Computed values

atomic O overlayer on Al/Cu-terminated η2-CuAl(001) (b < c < a setting), in-plane cell area 1.23 nm² by RPBE//rev-vdW-DF2 (remark: not checked against measurements; the surface itself rearranges; at best metastable in rev-vdW-DF2; lies above a mixture of thinner and denser layers in rev-vdW-DF2) -> mean formation energy per adsorbate (6.5 per nm², against O2(g)) -3.50 eV